DFT results

crystal & space group & system & theory & remark & ²⁹Si principal hyperfine coupling constant (smallest in magnitude) [MHz] & ²⁹Si A-tensor principal component of second-largest magnitude [MHz] & ²⁹Si HF tensor principal value A$_{ii}$ (largest in magnitude) [MHz] \\
\hline
3C-SiC & F-43m & Mo on Si's site, 3C polytype, charge 0, spin 1, about Td symmetry, nucleus: Si with 4 C at 1.87 to 1.89 Å, 3.12 Å from the atom with the most spin, mean of 12 alike & HSE06 & the isotropic part lacks core polarization & -22.7 & -22.7 & -27.0 \\